Computed values

| Compound | Space group | Method | Result |
|---|---|---|---|
| MnMoSi2Y | I-4m2 | DFT-r2SCAN | m(Y) -0.10 Bohr magnetons; m(Mo) -0.18 Bohr magnetons; m(Mn) 3.27 Bohr magnetons; m(Si) -0.04 Bohr magnetons |
| B4IrRh5 | C2/m | DFT-r2SCAN | color coordinate L* 77; colour parameter a* 2; b* 7; C* 7 |
| CaCdPt | Pnma | DFT-r2SCAN | ⟨V_Bader⟩(Ca) 13.9 Å³; ⟨V_Bader⟩(Pt) 30.8 Å³; ⟨V_Bader⟩(Cd) 21.6 Å³ |
| AlMoPt6 | P4/mmm | DFT-r2SCAN | C_abs/V of a small sphere in water (400–700 nm) 8.3 μm²/μm³; C_abs/V of a small sphere in water (700–1350 nm) 3.1 μm²/μm³ |
| C4GaTi6 | Cmcm | DFT-r2SCAN | per-atom electron population of the occupied C(2p) states 3.4; C 2p-band center vs. EF (occupied states) -3.18 eV |
| N6NbTi5 | C2/m | DFT-r2SCAN | unscreened plasma energy of the conduction electrons 6.87 eV; lowest of the three principal unscreened plasma energies 6.73 eV; energy of the lowest-lying plasmon 2.96 eV; transparency window width above the plasmon energy 0.00 eV; LSPR quality factor −ε′/ε″ (λ = 633 nm) 3.9; solar absorptance αs (opaque) 20 % |
| Sr3Pt2Sn7 | Cmmm | DFT-r2SCAN | formation enthalpy -0.65 eV/atom |
| Ba2NiPt3Sb4 | P-4m2 | DFT-r2SCAN | spectral extent of optical hyperbolicity 0.00 eV; mean interband ε″ (800–2500 nm) 25 |
| La14ZnIn | P4/mmm | DFT-r2SCAN | net spin moment 0.00 μ_B/atom |
| AlGaMnSe4 | I-4 | r2SCAN+rVV10 | Mn-site Vzz 1.15 ×10²¹ V/m²; Mn-site field-gradient asymmetry parameter 0.01; modulus of the manganese nuclear quadrupole coupling e²Qq/h 9.16 MHz; highest nuclear quadrupole resonance frequency of manganese 2.75 MHz; Ga-site Vzz -0.53 ×10²¹ V/m²; Ga-site field-gradient asymmetry parameter 0.04 |
| Ag2GaS4Y | P1 | DFT-r2SCAN | conduction-band effective mass 0.34 m₀ |
| InSnO2 | R-3m | DFT-r2SCAN | In-site Vzz 6.91 ×10²¹ V/m²; In-site field-gradient asymmetry parameter 0.00; modulus of the indium nuclear quadrupole coupling e²Qq/h 129 MHz; highest nuclear quadrupole resonance frequency of indium 21.5 MHz; Sn-site Vzz 10.1 ×10²¹ V/m²; Sn-site field-gradient asymmetry parameter 0.00 |
| O6PoSr3 | P21/c | DFT-HSE06 | computed minimum direct band gap 3.75 eV; computed band gap including spin-orbit coupling 3.53 eV; computed Eg^dir (with SOC) 3.79 eV |
| CaCuSi | P63/mmc | DFT-r2SCAN | magnetisation μ0M 0.037 T; spin polarization ratio at the Fermi level -46 % |
| Ba2Sb2Se5 | P21 | r2SCAN+rVV10 | average Ba Bader charge 1.49 e; average Sb Bader charge 0.86 e; average Se Bader charge -0.94 e |
| Pt2S3Tl | R-3m | DFT-r2SCAN | band gap Eg neglecting spin-orbit coupling (r2SCAN) 1.27 eV |
| Ba3N6Si2Sr2 | C2/c | DFT-r2SCAN | Sr-site Vzz 12.4 ×10²¹ V/m²; Sr-site field-gradient asymmetry parameter 0.69; modulus of the strontium nuclear quadrupole coupling e²Qq/h 91.2 MHz; highest nuclear quadrupole resonance frequency of strontium 14.6 MHz; Si-site Vzz 3.01 ×10²¹ V/m²; Si-site field-gradient asymmetry parameter 0.54 |
| Ge2LaNi2Y | P-3m1 | DFT-r2SCAN | absorptive part of the interband relative permittivity at 0.5 eV 60; absorptive part of the interband relative permittivity at 0.75 eV 46; absorptive part of the interband relative permittivity at 1 eV 31; absorptive part of the interband relative permittivity at 1.25 eV 28; absorptive part of the interband relative permittivity at 1.5 eV 18; absorptive part of the interband relative permittivity at 2 eV 9.1 |
| Ag7F12Si | R-3 | DFT-r2SCAN | ⟨V_Bader⟩(Ag) 18.3 Å³; ⟨V_Bader⟩(Si) 2.3 Å³; ⟨V_Bader⟩(F) 13.3 Å³ |
| O5Te2Ti2Y2 | I4/mmm | r2SCAN+rVV10 | shear elastic modulus 35.8 GPa; Young's modulus (Y) 89.7 GPa; Poisson's ratio 0.25; calculated density 5.14 g/cc; bulk modulus of elasticity 49.5 GPa; universal elastic anisotropy (AU) 2.2 |
| AlZnZr2 | P4/mmm | DFT-r2SCAN | spectral extent of optical hyperbolicity 0.00 eV; mean interband ε″ (800–2500 nm) 37 |
| Pt2SrZn2 | I4/mmm | DFT-r2SCAN | C11 144 GPa; C12 54.8 GPa; C13 81.3 GPa; C33 193 GPa; C44 36.2 GPa; C66 33.7 GPa |
| Cu9Hf2Zr | R-3m | DFT-r2SCAN | net spin moment 0.08 μ_B/atom |
| Au2Sr | Imma | DFT-r2SCAN | R at λ = 450 nm 48 %; R at λ = 550 nm 49 %; R at λ = 633 nm 41 %; R at λ = 650 nm 40 % |